DFT results

We ran r2SCAN meta-GGA on a Ta vacancy in a stack of amorphous HfO2 between TaN(001) electrodes (electrode surface layer at interface 1, local coordination 5×N + 1×O, areal concentration 8.0×10¹³ cm⁻²) (remark: one site in one model) and found that its shortest distance between N atoms across the vacancy is 3.10 Å.